When a boron dopant on a germanium site (B$_\text{Ge}$) in alpha-quartz GeO$_2$ (charge +1, spin 1, about C1 symmetry, nucleus: O with 1 B at 1.56 Å and 1 Ge at 1.90 Å, with the most spin) is calculated with r2SCAN on HSE06 geometries (remark: a lower, rearranged state exists), the net spin on the atom (in its Voronoi cell) is 0.781 electrons.